Computed values

gaseous HfHCl, name: chlorohydridohafnium
functional: r²SCAN-D4//ωB97X-D3(BJ)
singlet–triplet electronic energy gap (ET − ES): 0.14 eV

gaseous Rh(PF3)2⁺, singlet, cation of: bis(trifluorophosphine)rhodium
functional: PBE0-D3(BJ)//ωB97X-D3(BJ)
singlet–triplet electronic energy gap (ET − ES): 0.48 eV

gaseous Rh(C5Me5)(CO), name: carbonyl(pentamethylcyclopentadienyl)rhodium
functional: B2GP-PLYP-D3(BJ)//ωB97X-D3(BJ)
remark: a ground state's spin is unsure
singlet–triplet electronic energy gap (ET − ES): 0.30 eV

gaseous ZrCl2(NEt2)⁻, singlet, anion of: dichloro(diethylamido)zirconium
functional: r²SCAN-D4//ωB97X-D3(BJ)
singlet–triplet electronic energy gap (ET − ES): 0.00 eV

gaseous MoO(acac)⁻, singlet, anion of: (acetylacetonato)oxomolybdenum
functional: PBE0-D3(BJ)//ωB97X-D3(BJ)
remark: the triplet is spin-contaminated, so the true gap may differ much
singlet–triplet electronic energy gap (ET − ES): -0.01 eV

gaseous RhMe2⁻, singlet, anion of: dimethylrhodium
functional: ωB97M-V//ωB97X-D3(BJ)
singlet–triplet electronic energy gap (ET − ES): 0.24 eV

gaseous TaCl3(NMe2)⁻, singlet, anion of: trichloro(dimethylamido)tantalum
functional: B2GP-PLYP-D3(BJ)//ωB97X-D3(BJ)
remark: a ground state's spin is unsure
singlet–triplet electronic energy gap (ET − ES): 0.11 eV

gaseous MoO(NH2)2, name: diamidooxomolybdenum
functional: PBE0-D3(BJ)//ωB97X-D3(BJ)
remark: a ground state's spin is unsure
singlet–triplet electronic energy gap (ET − ES): -0.11 eV